We ran SG4 on CsScO2 in R-3m and found that its calculated smallest direct gap is 2.552 eV.
When Mg2SSe in R-3m is calculated with WC, the calculated smallest direct gap is 2.675 eV.